Simulation summary

Calculations on P at the S position (PS) in InAlS3 in Cc, No. 9 with r2SCAN yield a FWHM of the defect emission band at room temperature of 0.43 eV and a Huang–Rhys parameter S of the defect center of 22.9.